Calculated properties

According to rev-vdW-DF2, S in place of one Si atom 5.0 Å below the Ni/Si-terminated NiSi(010) surface (axes b < a < c) (remark: this method missed its lab check on pure metals) has a ΔE for host + H2S(g) → host with S replacing one Si + H2(g) + Si(s) of 0.81 eV.

At the HISS level, a defect pair of a Ca-on-Ga substitution and a B-on-Ga substitution in GaN (total magnetic moment 1 μB for q = 0 and 0 μB for q = -1) shows a ΔQ in the one-dimensional configuration coordinate diagram (0/-1) of 2.21 amu^½ Å and a maximum atomic displacement between charge states 0 and -1 of 0.21 Å.

According to rev-vdW-DF2, monolayer GaSe-type AlS on a polar α-In2Se3-type Ga2S3 monolayer (1×1 AlS cells on 1×1 polar-layer cells, polar layer strained, dipole toward the GaSe-type overlayer on its fourfold side) (remark: not checked against measurements) has a VBM energy with the top-side vacuum level set to zero of -5.415 eV and a CBM energy referenced to the top-surface vacuum level of -4.324 eV.

At the rev-vdW-DF2//r²SCAN+rVV10 level, the etch step (*Si)CH3 + H(g) → *Si• + CH4(g) (H• breaking the last C-Si back bond, from the C side; once the site has reacted with 2 H2) on H-terminated 4H-SiC(000-1) (one H per surface C atom) (supercell cross-section 0.98 nm²) (remark: r2SCAN+rVV10 missed its lab check on barriers; a lower path may exist; may include the relief of strain in an etched pit; on the hexagonally stacked one of this polytype's two terraces; semilocal DFT tends to lower or remove radicals' barriers) shows a ΔE‡_rev (adsorbed products → TS) of 2.90 eV.

At the optB88-vdW//rev-vdW-DF2 level, dissociation of adsorbed AlHCl2 into AlCl2* and H* on Al-terminated NiAl(100) (remark: the same calculation in rev-vdW-DF2 missed its lab check) shows an intrinsic activation energy of the surface step, from the adsorbed reactant of 0.40 eV and a transition-state level on the energy profile, with the gas-phase reactant as zero of -2.24 eV.

At the r²SCAN+rVV10 level, monolayer PbGeSSe in the SnS structure (Ge, Se above, Pb, S below) (lowest-energy structure from a 2×2 supercell search, polar-phase lattice, space group P1) (remark: not checked against measurements; only roughly relaxed, and may have returned to the polar or another known form) shows an energy difference ΔE relative to the polar phase of 5.00 meV per 4-atom cell, a magnitude of ΔV across it of 1.28 V and a vertical distance between the topmost and bottommost atoms of 2.74 Å.

At the DFT (r2SCAN) level, a Zn atom (bonded to 4 O; 3.30 Å from the defect) at an O vacancy (charge +2; the missing O was bonded to 2 In and 2 Zn; nearest metals Zn at 2.1 Å, In at 2.2 Å, In at 2.3 Å, Zn at 2.5 Å and Ga at 2.7 Å) in non-crystalline InGaZnO4 formed by cooling at 3 kelvin per picosecond (remark: not checked against measurements; a learned potential made the glass; includes a lasting rearrangement of the glass; without the cell's charged background, about 0.2 eV higher per unit of positive charge; with the core hole its sign may differ) shows an initial-state Zn 1s core-level binding energy shift relative to the Zn average in the defect-free film of -0.44 eV and a change in the atom's initial-state Zn 1s binding energy on introducing the defect of 0.33 eV.

At the r²SCAN + T-matrix level, Fe on Hf's site in monoclinic HfO2 [P21/c] (charge -1, 5 unpaired electrons) (remark: not checked against measurements; the defect's scattering is probably a little low; a charged defect's resonance can depend on the cell's size; leaves out scattering by the defect's spin or reorientation; the host's anharmonic force constants fit less well than usual) shows a lowest phonon resonance frequency (sharp or broad resonance) in the scattering phase shifts of 8.1 THz.

At the hybrid DFT (HSE06) level, an O vacancy with 2 neighboring O replaced by 2 N, near the a-SiO2/a-InGaZnO4 interface (distance from interface 1 into the amorphous SiO2: 0.3 Å) (remark: one site in one model; involves a charge at which two N have bonded as N2 or its anion) shows a total spin magnetic moment (q = +2) of 0.00 Bohr magnetons.

According to binary-encounter-Bethe (BEB) theory on Hartree-Fock orbitals with an ωB97M-V threshold, gaseous LaH(tBu)2 (name: bis(tert-butyl)hydridolanthanum) (remark: not checked against measurements) has a Maxwell-averaged electron ionisation rate coefficient ⟨σv⟩ at Te = 2 eV of 1.9e-15 m³/s, a Maxwell-averaged electron ionisation rate coefficient ⟨σv⟩ at Te = 3 eV of 1e-14 m³/s, a Maxwell-averaged electron ionisation rate coefficient ⟨σv⟩ at Te = 5 eV of 4.9e-14 m³/s and a Maxwell-averaged electron ionisation rate coefficient ⟨σv⟩ at Te = 10 eV of 2.2e-13 m³/s.

According to PBEsol on HSE06 geometries, Se on Si's site next to interstitial H in diamond cubic Si [Fd-3m] (charge 0, spin 1/2, about C3v symmetry) (remark: the cell is far too small for this state) has a N↑ − N↓ summed over all H atoms of 0.01 electrons, a N↑ − N↓ summed over all Se atoms of 0.04 electrons and a N↑ − N↓ summed over all Si atoms of 0.96 electrons.

At the PBE0-D3(BJ)//ωB97X-D3(BJ) level, the gas-phase dissociative ionization e⁻ + YPhCl2 → YPhCl + Cl⁺ + 2 e⁻ (remark: not checked against measurements) shows a thermodynamic energy threshold E_thr at 0 K of 18.26 eV.

At the ωB97M-V/SMD//B3LYP-D4 level, the aqueous cleavage of the Ge-Ge bond of Ge(OGeH3)3-GeH3 (a cluster model of germanium under its native oxide) by F⁻ (3 further explicit waters, etchant at 1 mol/L, associative path) (remark: this method missed its lab check; the change with temperature is unreliable; rough, as its top isn't a saddle; ωB97M-V's barriers for Ge and SiGe are far above those from measured etch rates) shows a ΔG‡(80 °C, largest rise from reactants or any earlier minimum) of 142.0 kJ/mol and a log10 of the pseudo-first-order Eyring rate constant per bond in s⁻¹ at 80 °C and 1 mol/L etchant of -8.1.

At the hybrid DFT (HSE06) level, the Ti-on-Si substitutional center near the interface of SiO2 with the polar basal planes of 4H-SiC (1.3 Å from the SiO2/4H-SiC(000-1) interface (C face, interface 2), on the SiC side, site bonded to 4 C) (remark: one site in one model; one charge is only metastable; includes a wider rearrangement of the stack; not converged with the cell's size; its depth differs with its charge) shows an E_opt(-3 → -2) above EV of 4H-SiC of 3.80 eV, an E(q = -2, geometry of q = -3) − E(q = -2, relaxed geometry) of 0.55 eV and a ΔQ = (Σ mi ΔR_i²)^½ between charge states -2 and -3 of 1.8 amu^½ Å.

At the RPBE on r²SCAN geometries level, Ta on Si's site in TiSi2 [Cmcm] (the lowest of the inequivalent sites) (remark: not checked against measurements) shows a Ta impurity formation energy, referenced to bulk Ta and bulk Si of 1.13 eV.

At the PW6B95-D3(BJ)//ωB97X-D3(BJ) level, the gas-phase ligand exchange Hf(N(CH3)2)4 + AlH(CH3)2 → HfH(N(CH3)2)3 + Al(N(CH3)2)(CH3)2 (remark: not checked against measurements) shows a ΔH_rxn at 298 K of -3.0 kJ/mol.

According to DFT (r2SCAN), an O atom (bonded to 1 In and 2 Ga at 1.84 to 2.15 Å) (the higher in coupling of 2 such) in amorphous In-Ga-Zn oxide (In:Ga:Zn = 2:3:1) (defect-free, quenched sample 7) (remark: such values missed their lab check; a learned potential made the glass) has a ¹⁷O quadrupole coupling constant (C_Q) of 4.59 MHz and a ηQ of 0.56.

According to DFT (r2SCAN), H_i near the SiO2/Si0.75Ge0.25(001) interface, Si0.75Ge0.25 strained to Si (site in a-SiO2 at 0.6 Å from interface no. 1, coordinated by 1 Si in the +1 state and by 1 Si in the -1 state) (remark: one site in one model; includes a wider rearrangement of the stack; its rebonding leaves an atom further out short of a bond; the same calculation in HSE06 missed its lab check) has a thermodynamic charge-state transition energy (+1/0) from the valence band top of Si0.75Ge0.25 of 0.33 eV.

At the DFT (r2SCAN) level, Cu on Zn's site in Zn4SeS3 [P-43m] (an ordered alloy) shows a copper Bader net charge at a total defect charge of 0 of 0.67 e and a copper Bader net charge at a total defect charge of -1 of 0.49 e.

According to DFT-PBEsol, Mn_5 cluster on the clean RuO2(110) surface (most favorable stacked or standing-up configuration) (remark: the slab's magnetism may be an artefact) has a r_min(Mn-Mn) within the cluster of 2.32 Å, a min. distance to a surface oxygen atom of 1.81 Å, a net atomic charge summed over the cluster, Bader method of 3.14 e, a total Hirshfeld spin moment of the cluster of 2.7 Bohr magnetons and a metal–support adhesion energy of the whole cluster, with the free cluster held in its adsorbed shape (positive if bound) of 12.64 eV.

At the PBEsol ΔSCF on r²SCAN geometries level, a defect pair of the O self-interstitial and a Zr-on-Y substitution in C-type Y2O3 (charge -1, on the Y site with 6 O at 2.25 to 2.33 Å, atom: Y with 7 O at 2.25 to 2.45 Å, 2.3 Å from the defect) (remark: such values missed their lab check, which had only other elements) shows an yttrium 3d core-electron binding energy minus its value at the same site in the defect-free lattice of -0.31 eV and a ΔEB(Y 3d) relative to the perfect-crystal Y site average of -0.33 eV.

According to HISS, V_O–Cl complex near the a-Al2O3/a-SiO2 interface (distance from interface 1 into the amorphous Al2O3: 1.2 Å) (remark: one site in one model; a nearby site is lower; a lower state of another sort isn't counted; includes a wider rearrangement of the stack; a lower structure may be missing; not checked against measurements) has a reaction energy for defect passivation using Cl2 molecules as source or sink of atoms, Fermi level at the middle of the amorphous Al2O3 band gap (exothermic negative) of -1.96 eV and a passivation energy relative to HCl less 1/2 H2, EF at midgap of amorphous Al2O3 (negative if exothermic) of -0.94 eV.

At the optB88-vdW//rev-vdW-DF2 level, H2(ads) → 2 H(ads) on Ru(0001) with 11.8 preadsorbed F atoms per nm² (cell cross-section 1.02 nm^2) (remark: not checked against measurements) shows a reaction energy at infinite separation of the adsorbed species of 0.12 eV.

At the r²SCAN+rVV10 level, a Pca2_1 Hf0.5Zr0.5O2 (101) slab in vacuum (8 cation layers) (polar c axis, layer-by-layer Hf/Zr ordering, 2 adsorbed H2O per face per 37 Å² surface unit cell) (remark: not checked against measurements; the bare film is only metastable; it may have no barrier to the lower form; sensitive to the arrangement of H; only metastable) shows a ΔIP vs. bare film (bulk VBM reference, mean of both surfaces) of -0.74 eV.

At the PBEsol + Landauer transport level, the bcc-Mo Σ19 (116)[1-10] symmetric tilt grain boundary containing Mg (solute in place of Mo, solute density per area 1.63 nm⁻²) (remark: the same calculation in r2SCAN missed its lab check on pure metals' clean boundaries; may not be converged) shows a change in specific resistance relative to the clean grain boundary of 0.042 fΩ m², a resistance-area product of 0.861 fΩ m², a 1 − T̄ (T̄ = mean electron transmission probability) of 52.3 % and an areal Landauer conductance of 0.6067 ×10¹⁵ S/m².

According to RPBE, P migration by the vacancy mechanism in theta-TaN [P-6m2] (path: the lowest for long-range travel within one plane, on N's site, paired with a vacancy of N) (remark: a doubtful electronic state; not checked against measurements) has a diffusion barrier of 4.48 eV.

According to LAK on r²SCAN geometries, a Zn atom (bonded to 4 O; to 5 O without the defect; 3.57 Å from the defect) at an O vacancy (charge 0; the missing O was bonded to 3 In and 1 Zn; nearest metals Zn at 1.9 Å, In at 1.9 Å, In at 2.1 Å, In at 2.3 Å and Ga at 3.3 Å) in amorphous In-Ga-Zn-O (In:Ga:Zn = 2:1:3) (remark: such values missed their lab check; a learned potential made the glass) has a ⁶⁷Zn C_Q of 12.6 MHz.

According to DFT (r2SCAN), a defect pair of H at an interstitial site and an O vacancy in α-quartz SiO2 (total magnetic moment 1 μB for q = 0 and 0 μB for q = -1, metastable configuration at q = 0) (remark: one charge is never the lowest (negative U); one vibration describes it poorly; such values missed their lab check) has a Huang–Rhys factor on the q = 0 potential energy surface, starting from the q = -1 structure of 60, an accepting-mode phonon energy ħΩ for charge state 0, along the 0/-1 configuration coordinate of 30 meV, a Huang–Rhys factor on the q = -1 potential energy surface, starting from the q = 0 structure of 61, an accepting-mode phonon energy ħΩ for charge state -1, along the 0/-1 configuration coordinate of 39 meV and an emission linewidth at 0 K for hole capture by the -1 charge state of 0.53 eV.

At the DD-PBE0 level, an O vacancy in amorphous SnO2 (remark: a learned potential made the glass; leaves out levels buried in the valence band; some of its traps are shallow in r2SCAN, and may ionise in a larger cell) shows a σ of the occupied KS defect level over sites, charge 0 of 0.41 eV.

According to rev-vdW-DF2, an ordered monolayer of the thiol C12H26S (R-SH → RS* + ½ H2, R = dodecyl) on pristine Pd(111) (coverage 5.09 molecules nm⁻², 1 per surface cell) (remark: not checked against measurements; r2SCAN+rVV10's magnetism here may be an artefact) has a grafting energy per molecule from the vapour onto the ungrafted surface (favourable when negative) of -2.34 eV, an area-normalized reaction energy with respect to the uncoated substrate and the vapor (negative values favorable) of -11.9 eV/nm² and a substrate work function before coating of 5.60 eV.

At the rev-vdW-DF2 level, an ordered monolayer of the carboxylic acid C11H5F17O2 (R-COOH → RCOO* + ½ H2, R = 1H,1H,2H,2H-perfluorodecyl) on bare Rh(111) (2.68 molecules per nm², 1 per cell) (remark: this kind of calculation missed its lab check) shows a height of the monolayer's topmost atom above that of the uncoated surface, excluding hydrogen atoms of 12.5 Å.

According to PBE0-D3(BJ)//ωB97X-D3(BJ), an intermediate in the gas-phase ligand-exchange reaction Nb(CH3)Cl4 + Al(CH3)3 → Nb(CH3)2Cl3 + Al(CH3)2Cl (2S+1 = 1, both reactant-side and product-side bonds present) (remark: not checked against measurements) has an enthalpy relative to the separated reactants at 298 K of -51.3 kJ/mol.